Calculated properties

We ran ωB97M-V//PBE0-D3(BJ) on the gas-phase reaction GaMe2Et → GaHMe2 + C2H4 (remark: not checked against measurements) and found that its ΔH_rxn at 298 K is 110.5 kJ mol⁻¹, its Gibbs free energy of reaction at 298 K and 1 bar is 69 kJ mol⁻¹, its Gibbs free energy of reaction at 500 K and 1 bar is 39 kJ mol⁻¹ and its Gibbs free energy of reaction at 700 K and 1 bar is 10 kJ mol⁻¹.

When the band of the Si-O stretch of OH bonded to Si (mixed with the motion of the slab's own bonds; the higher in wavenumber of 2 such; one mode per cell) at the reacting site before the step O-H* + Si(nPr)Cl3 → O-Si(nPr)Cl2* + HCl on amorphous SiO2 with 4.1 OH per nm² (1.5 nm² cell) is calculated with r2SCAN+rVV10 (remark: not checked against measurements; one small patch, and a learned potential made the glass), the infrared intensity I_⊥ (per cell, field perpendicular to the surface plane) is 59 km/mol.

When monoclinic (P21/c) HfO2 (clamped to the polar phase's (001) plane at +1% biaxial strain, in its own lowest orientation) is calculated with GGA-PBEsol (remark: not checked against measurements), the smallest of the three pseudocubic lattice parameters is 5.068 Å, the b_pc (a_pc ≤ b_pc ≤ c_pc) is 5.221 Å and the longest edge of the pseudocubic cell is 5.281 Å.

When a Hf atom (in C9H17HfN2; bonded to 2 N and 5 C, and to 2 O of the surface) of reacted HfCp(NMe2)3 (split into C9H17HfN2 (on Mo and O) and C2H6N (on Mo)) on Mo(110)-(2×1) with 0.5 ML of O in threefold hollow sites (surface concentration Γ = 0.89 nm⁻²) is calculated with r2SCAN on r2SCAN+rVV10 geometries (remark: other products may be lower), the ground-state q_Bader(Hf) is 2.32 e, the QTAIM charge of Hf in the presence of the core hole, including the hole's charge is 2.19 e and the number of electrons gained by the adsorbate on core-hole formation from Bader analysis, which overestimates the charge transfer is 0.79.